According to PBEsol ΔSCF on r²SCAN+rVV10 geometries, a C atom (in C6H10; bonded to 2 C, and to C of the surface) of reacted 3-hexyne (turned into C7H13 (with CH3 from the slab, on Si)) on α-cristobalite SiO₂(101) surface with 2.4 OSi(CH3)3 and 2.4 OH groups per nm² (surface coverage 0.61 nm⁻²) (remark: not checked against measurements; one of several forms of this termination; other products may be lower) has a core-level C 1s binding-energy shift (relative to C bonded to 2 C in gaseous hexyne) of -0.76 eV.